Calculated properties

Compound  Case  Method  Remark  Quadrupole coupling C_Q of ¹⁷O [MHz]
amorphous InGaZnO4 (cooled at 3 K/ps)  O atom (bonded to 2 In, 1 Ga and 1 Zn; 2.87 Å from the defect) (the lower in coupling of 2 such) at an O vacancy holding one H (charge +1; as H on metal; the missing O was bonded to 2 In and 1 Ga; nearest metals Ga at 1.9 Å, In at 2.0 Å, In at 2.4 Å, Ga at 3.3 Å and Zn at 3.4 Å)  LAK on r2SCAN geometries  such values missed their lab check; a learned potential made the glass; the sign means little, as η is near 1  -2.36